DFT results

compound & space group & functional & result \\
\hline
Rb2AgInBr5Cl & I4mm, no. 107 & PET-MAD-S 1.6 (machine-learned potential) & highest zone-centre vibration of the computed cell 239.6 cm⁻¹ \\
BaSrHf2O6 & P4/mmm, no. 123 & DFT-PBE & highest zone-centre vibration of the computed cell 781.0 cm⁻¹ \\
LaBi3 & Pm-3m, no. 221 & DFT-r2SCAN & highest zone-centre vibration of the computed cell 93.67 cm⁻¹ \\
ordered ThAs0.25P0.75 & Im-3m, no. 229 & PET-MAD-S 1.6 (machine-learned potential) & highest zone-centre vibration of the computed cell 218.1 cm⁻¹; energy of mixing from ThP and ThAs in the Pm-3m structure 0.941 meV/atom \\